Simulation summary

1. the second intermediate in the aqueous cleavage of the Ge-O bond of Ge(OH)3-OGe(OH)3 (a cluster model of GeO2) by acetic acid, 3 further explicit waters, etchant at 1 mol/L, associative path; at this point: adduct: ωB97M-V/SMD//B3LYP-D4 WBI of the Ge–O bond to the leaving group 0.39, intrinsic atomic orbital partial charge on the central germanium atom 1.73 e, leaving-oxygen IAO charge -0.80 e
2. second intermediate in the aqueous cleavage of the Ge-O bond of Ge(OH)2F-OSiH3 (a cluster model of SiGe's oxide) by HF with H3O⁺, 3 further explicit waters, etchant at 1 mol/L, its parts already together, associative path; at this point: adduct: ωB97M-V/SMD//B3LYP-D4 WBI of the Ge–O bond to the leaving group 0.74, intrinsic atomic orbital partial charge on the central germanium atom 1.85 e, leaving-oxygen IAO charge -0.98 e